DFT results

With rev-vdW-DF2, we obtain for the band of the bend of SiH bonded to three Si (4 modes per cell) at the reacting site before the step Si2H6(g) → SiH3* + SiH3* (at two bonded surface atoms (bare Ge and bare Ge)) on otherwise H-covered Si(110) (1.3 nm² cell) an intensity-weighted mean harmonic frequency of 603 cm^-1.
Calculations on a gain peak (mostly the scissor of CH2 bonded to two C) in the infrared difference spectrum (after less before, reacting groups only, field normal to the surface, 20 cm-1 line width) of the step O-H* + Ru(EtCp)(dmpd) → O-Ru(EtCp)* + Hdmpd (dmpd = 2,4-dimethylpentadienyl) on (101)-oriented alpha-cristobalite SiO$_{2}$ with 4.9 Q3 Si-OH surface sites per nm² (1.6 nm² cell) with r2SCAN+rVV10 (remark: such values missed their lab check in r2SCAN+rVV10; the product may have lower forms) yield a harm. freq. of 1458 cm^-1.